Computed values

Formula & Theory & d-band center [eV] & Lowest exchange energy Eex with the second layer [eV] & C–O stretch frequency of on-top CO [cm-1] & Desorption temperature [K] & CO surface coverage [ML] \\
\hline
−2% strained Ru(0001) at 200 °C & PBE & -1.54 & 0.00 & 1998 & 540 & 0.74 \\